Q: What does transition-state theory on HSE06-D3(BJ)//r2SCAN+rVV10 give for H2 adsorbed on amorphous SiO2 with 4.1 OH per nm², carrying the product of O-H* + MoOF4 → O-MoOF3* + HF (1.45 nm² cell) (remark: not checked against measurements; one patch of a glass that a learned potential made; the slab has a lower form)?
A: The activation energy of non-dissociative desorption at 250 °C (Arrhenius) is 0.03 eV, the base-10 logarithm of the rate constant for desorption of the intact molecule in s⁻¹ at 150 °C is 11.9, the base-10 logarithm of the rate constant for desorption of the intact molecule in s⁻¹ at 250 °C is 11.9, the base-10 logarithm of the rate constant for desorption of the intact molecule in s⁻¹ at 350 °C is 12.0 and the base-10 logarithm of the rate constant for desorption of the intact molecule in s⁻¹ at 450 °C is 12.0.

Q: What does transition-state theory on HSE06-D3(BJ)//r2SCAN+rVV10 give for Mo(CO)6 adsorbed on a full inhibitor layer of acetic acid (bound by AcOH + NH2* → C2H3O2* + NH3; 4.3 per nm²) on amorphous Si3N4 with surface densities of 4.3 NH2 and 4.3 NH per nm² (in-plane cell area 1.16 nm²) (remark: not checked against measurements; one patch of a glass that a learned potential made; the slab has a lower form; with estimated vibrations)?
A: The activation energy of non-dissociative desorption at 250 °C (Arrhenius) is 0.53 eV, the base-10 logarithm of the rate constant for desorption of the intact molecule in s⁻¹ at 150 °C is 10.1, the base-10 logarithm of the rate constant for desorption of the intact molecule in s⁻¹ at 250 °C is 11.3 and the base-10 logarithm of the rate constant for desorption of the intact molecule in s⁻¹ at 350 °C is 12.1.

Task: estimate the transition-state theory on ωB97M-V//r2SCAN+rVV10 result for tetrakis(ethylmethylamido)hafnium adsorbed on a full inhibitor layer of butylphosphonic acid (bound by BuPO3H2 + OH* → PC4H10O3* + H2O; 3.3 per nm²), less one molecule per cell, on amorphous HfO2 with 6.7 OH per nm² (1.19 nm² cell) (remark: not checked against measurements; one patch of a glass that a learned potential made; with estimated vibrations).
Answer: activation energy of non-dissociative desorption at 250 °C (Arrhenius) 1.42 eV, base-10 logarithm of the rate constant for desorption of the intact molecule in s⁻¹ at 150 °C 3.5, base-10 logarithm of the rate constant for desorption of the intact molecule in s⁻¹ at 250 °C 6.7 and base-10 logarithm of the rate constant for desorption of the intact molecule in s⁻¹ at 350 °C 8.9

Task: estimate the transition-state theory on optB88-vdW//r2SCAN+rVV10 result for dichlorobis(cyclopentadienyl)hafnium adsorbed on a full inhibitor layer of acetylacetone (enol) (bound by Hacac → C5H7O2* + ½ H2; 2.7 per nm²), less one molecule per cell, on pristine W(110) (in-plane cell area 1.48 nm²) (remark: not checked against measurements; with estimated vibrations).
Answer: activation energy of non-dissociative desorption at 250 °C (Arrhenius) 1.68 eV, base-10 logarithm of the rate constant for desorption of the intact molecule in s⁻¹ at 150 °C -1.3, base-10 logarithm of the rate constant for desorption of the intact molecule in s⁻¹ at 250 °C 2.6 and base-10 logarithm of the rate constant for desorption of the intact molecule in s⁻¹ at 350 °C 5.2

Q: What does transition-state theory on r2SCAN+rVV10 give for tricarbonyl(trimethylenemethane)ruthenium adsorbed on a full inhibitor layer of thiophene (bound by thiophene → C4H3S* + ½ H2; 3.9 per nm²), less one molecule per cell, on TiN (100), bare (in-plane cell area 1.78 nm²) (remark: not checked against measurements; with estimated vibrations)?
A: The activation energy of non-dissociative desorption at 250 °C (Arrhenius) is 1.22 eV, the log10(A_des / s⁻¹) for molecular desorption at 250 °C is 17.5, the base-10 logarithm of the rate constant for desorption of the intact molecule in s⁻¹ at 150 °C is 2.9, the base-10 logarithm of the rate constant for desorption of the intact molecule in s⁻¹ at 250 °C is 5.7 and the base-10 logarithm of the rate constant for desorption of the intact molecule in s⁻¹ at 350 °C is 7.6.

Task: estimate the transition-state theory on r2SCAN+rVV10 result for MoCl5 adsorbed on a full inhibitor layer of butanethiol (bound by BuSH → C4H9S* + H*; 5.1 per nm²), less one molecule per cell, on pristine C54-TiSi2(001) (in-plane cell area 1.57 nm²) (remark: not checked against measurements; the slab has a lower form; with estimated vibrations).
Answer: activation energy of non-dissociative desorption at 400 °C (Arrhenius) 2.11 eV, log10(A_des / s⁻¹) for molecular desorption at 400 °C 17.4, base-10 logarithm of the rate constant for desorption of the intact molecule in s⁻¹ at 250 °C -2.9, base-10 logarithm of the rate constant for desorption of the intact molecule in s⁻¹ at 400 °C 1.7 and base-10 logarithm of the rate constant for desorption of the intact molecule in s⁻¹ at 550 °C 4.5

Q: What does transition-state theory on optB88-vdW//r2SCAN+rVV10 give for RuO4 adsorbed on a full inhibitor layer of 1,2,4-triazole (bound by triazole → C2H3N3*; 3.8 per nm²), less one molecule per cell, on pristine Ru(0001) (in-plane cell area 1.57 nm²) (remark: not checked against measurements; with estimated vibrations)?
A: The activation energy of non-dissociative desorption at 250 °C (Arrhenius) is 3.62 eV, the base-10 logarithm of the rate constant for desorption of the intact molecule in s⁻¹ at 150 °C is -25.4, the base-10 logarithm of the rate constant for desorption of the intact molecule in s⁻¹ at 250 °C is -17.2 and the base-10 logarithm of the rate constant for desorption of the intact molecule in s⁻¹ at 350 °C is -11.6.

Q: What does transition-state theory on r2SCAN+rVV10 give for tricarbonyl(trimethylenemethane)ruthenium adsorbed on a full inhibitor layer of acetylacetone (enol) (bound by Hacac + OH* → C5H7O2* + H2O; 2.0 per nm²) on amorphous TiO2 surface with an OH density of 4.1 nm⁻² (in-plane cell area 1.46 nm²) (remark: not checked against measurements; one patch of a glass that a learned potential made; with estimated vibrations)?
A: The activation energy of non-dissociative desorption at 250 °C (Arrhenius) is 0.72 eV, the log10(A_des / s⁻¹) for molecular desorption at 250 °C is 17.6, the base-10 logarithm of the rate constant for desorption of the intact molecule in s⁻¹ at 150 °C is 8.9, the base-10 logarithm of the rate constant for desorption of the intact molecule in s⁻¹ at 250 °C is 10.6 and the base-10 logarithm of the rate constant for desorption of the intact molecule in s⁻¹ at 350 °C is 11.7.

Task: estimate the transition-state theory on r2SCAN+rVV10 result for butylphosphonic acid adsorbed on pristine Mo(110) (in-plane cell area 1.12 nm²).
Answer: activation energy of non-dissociative desorption at 250 °C (Arrhenius) 2.01 eV, log10(A_des / s⁻¹) for molecular desorption at 250 °C 19.0, base-10 logarithm of the rate constant for desorption of the intact molecule in s⁻¹ at 150 °C -4.9, base-10 logarithm of the rate constant for desorption of the intact molecule in s⁻¹ at 250 °C -0.3, base-10 logarithm of the rate constant for desorption of the intact molecule in s⁻¹ at 350 °C 2.8 and base-10 logarithm of the rate constant for desorption of the intact molecule in s⁻¹ at 450 °C 5.0

Q: What does transition-state theory on HSE06-D3(BJ)//r2SCAN+rVV10 give for dicarbonyl(methylcyclopentadienyl)(nitrosyl)molybdenum adsorbed on amorphous Al2O3 surface with an OH density of 7.2 nm⁻² (in-plane cell area 1.11 nm²) (remark: not checked against measurements; one patch of a glass that a learned potential made; the slab has a lower form)?
A: The activation energy of non-dissociative desorption at 250 °C (Arrhenius) is 1.08 eV, the base-10 logarithm of the rate constant for desorption of the intact molecule in s⁻¹ at 150 °C is 5.6, the base-10 logarithm of the rate constant for desorption of the intact molecule in s⁻¹ at 250 °C is 8.1, the base-10 logarithm of the rate constant for desorption of the intact molecule in s⁻¹ at 350 °C is 9.7 and the base-10 logarithm of the rate constant for desorption of the intact molecule in s⁻¹ at 450 °C is 10.9.

Task: estimate the transition-state theory on optB88-vdW//r2SCAN+rVV10 result for HfCl4 adsorbed on a full inhibitor layer of methanethiol (bound by MeSH → CH3S* + ½ H2; 6.1 per nm²), less one molecule per cell, on pristine Cu(111) (in-plane cell area 1.48 nm²) (remark: not checked against measurements; the inhibitors move aside, over an unknown barrier; with estimated vibrations).
Answer: activation energy of non-dissociative desorption at 250 °C (Arrhenius) 1.66 eV, base-10 logarithm of the rate constant for desorption of the intact molecule in s⁻¹ at 150 °C -2.9, base-10 logarithm of the rate constant for desorption of the intact molecule in s⁻¹ at 250 °C 0.9 and base-10 logarithm of the rate constant for desorption of the intact molecule in s⁻¹ at 350 °C 3.4